Cd4SnSiO8 (P3m1) by PBEsol → atomic volume 14 A^3/atom
Mg3Y3RhAgCu (P-6) by vdW-DF3-opt2 (remark: doubtful) → near-Fermi-level density of states (DOS, window half-width ≈ 0.2 eV) 0.825 states/eV per atom